DFT results

Calculations on NaNiAl4As2 (R-3m) (spin-orbit: if heavy) with r²SCAN yield a ρ_ph(300 K) along the best-conducting direction (r2SCAN, SOC-corrected where applicable) of 14.65 μΩ cm, a r2SCAN electrical resistivity anisotropy ratio (max/min, including any SOC correction) of 41.42, an electrical resistivity due to phonon scattering at 77 K in the Ziman approximation, using r2SCAN with any correction for spin-orbit interaction of 2.00 μΩ cm, a d ln ρ_e-ph/dT at T = 300 K (r2SCAN, SOC-corrected where applicable) of 0.409 % per K, an electron Drude lifetime τ_D at T = 300 K from r2SCAN, with spin–orbit correction if any of 23.9 fs and a Drude plasma energy at the r2SCAN level, with any correction for the spin-orbit interaction of 3.07 eV.
Calculations on epsilon-dititanium nitride (spin-orbit: if heavy) with r²SCAN yield a ρ_ph(300 K) along the best-conducting direction (r2SCAN, SOC-corrected where applicable) of 13.01 μΩ cm, a r2SCAN electrical resistivity anisotropy ratio (max/min, including any SOC correction) of 2.91, an electrical resistivity due to phonon scattering at 77 K in the Ziman approximation, using r2SCAN with any correction for spin-orbit interaction of 1.48 μΩ cm, a d ln ρ_e-ph/dT at T = 300 K (r2SCAN, SOC-corrected where applicable) of 0.451 % per K, an electron Drude lifetime τ_D at T = 300 K from r2SCAN, with spin–orbit correction if any of 13.6 fs and a Drude plasma energy at the r2SCAN level, with any correction for the spin-orbit interaction of 3.94 eV.
With r²SCAN, we obtain for Mg3B5C (No. 187) (spin-orbit: if heavy) a ρ_ph(300 K) along the best-conducting direction (r2SCAN, SOC-corrected where applicable) of 5.56 μΩ cm, a r2SCAN electrical resistivity anisotropy ratio (max/min, including any SOC correction) of 1.92, an electrical resistivity due to phonon scattering at 77 K in the Ziman approximation, using r2SCAN with any correction for spin-orbit interaction of 0.11 μΩ cm, a d ln ρ_e-ph/dT at T = 300 K (r2SCAN, SOC-corrected where applicable) of 0.661 % per K, an electron Drude lifetime τ_D at T = 300 K from r2SCAN, with spin–orbit correction if any of 19.9 fs and a Drude plasma energy at the r2SCAN level, with any correction for the spin-orbit interaction of 6.09 eV.
Calculations on C54-titanium disilicide (spin-orbit: if heavy) with r²SCAN yield a ρ_ph(300 K) along the best-conducting direction (r2SCAN, SOC-corrected where applicable) of 10.33 μΩ cm, a r2SCAN electrical resistivity anisotropy ratio (max/min, including any SOC correction) of 1.13, an electrical resistivity due to phonon scattering at 77 K in the Ziman approximation, using r2SCAN with any correction for spin-orbit interaction of 0.73 μΩ cm, a d ln ρ_e-ph/dT at T = 300 K (r2SCAN, SOC-corrected where applicable) of 0.424 % per K, a Drude relaxation time at 300 K of 15.5 fs and a r2SCAN plasma frequency of 5.32 eV. As measured, it has a plasma energy of 4.2 eV (optical).